Task: estimate the r²SCAN result for gold volume diffusion in crystalline fcc iridium (remark: this method missed its lab check).
Answer: vacancy-mediated migration barrier of substitutional Au on Ir sites, as an Au–vacancy pair 2.63 eV